Within r²SCAN+rVV10, the (102) Pd5GeSb surface (#123) is found to have an E_surf of 1.59 J/m2.